Calculated properties

| Compound | Case | Theory | Remark | Result |
|---|---|---|---|---|
| m-phase HfO<sub>2</sub>(001) contacted on both sides by TaN(001) | O atom (bonded to 2 Hf at 1.93 to 2.15 Å and 1 Ta at 2.11 Å; 2.0 Å into the monoclinic HfO2(001) from the electrode's outer plane) in a stack | LAK ΔSCF on r2SCAN geometries | atoms' shifts narrowly missed their lab check; one small model of the interface; the stack has a lower, rebuilt form; the oxide's binding energies are probably too high | O 1s core-level binding energy referenced to E<sub>F</sub> and calibrated against one experimental peak 531.39 eV |
| bare (110) face of RuAl | O atom (bonded to C, and to Al and Ru of the surface) of intact adsorbed acetic acid, surface concentration Γ = 1.00 nm⁻² | r2SCAN ΔSCF on r2SCAN+rVV10 geometries | its lab check passed, but had no case like this | O 1s core-level binding energy relative to E<sub>F</sub> (calibrated against one experimental peak) 531.47 eV |
| (111) facet of MgO, hydroxylated to 13.1 bridging OH per nm² | surface O atom (bonded to 3 Mg, and to Si of the adsorbate; 0.2 Å above the adsorbate-free surface's top heavy atom) beside the adsorbed product of the step O-H* + SiMe3(NMe2) → O-SiMe3* + HNMe2, surface concentration Γ = 1.09 nm⁻² | HSE06 ΔSCF on r2SCAN+rVV10 geometries | its lab check passed, but had no case like this; the product may have lower forms | E<sub>B</sub>(O 1s) (adsorbate-free surface E<sub>vac</sub> = 0, calibrated to one experimental line) 533.58 eV; ΔE<sub>B</sub>(O 1s) relative to the substrate line 1.49 eV |
| bare amorphous InGaZnO4 | surface O atom (bonded to Ga, Zn and In; 2.1 Å below the surface's top heavy atom) | r2SCAN ΔSCF on r2SCAN+rVV10 geometries | its lab check passed, but had no case like this; one small patch, and a learned potential made the glass | O 1s CEBE (vs. vacuum, calibrated to one measured line) 536.50 eV; ΔE<sub>B</sub>(O 1s) relative to the substrate line 0.47 eV; O 1s core-level shift excluding final-state screening, relative to the same line of the substrate 0.35 eV; final-state term of ΔE<sub>B</sub>(O 1s) relative to the substrate peak 0.12 eV |